Simulation summary

r2SCAN predicts that the (1 0 1) surface of Cu3AlSe4 (I-42m, #121) (top layer half a plane of Cu, then Se, Cu, Se and Al) has an isotropic surface stress f (tensile positive) of 0.2 N/m.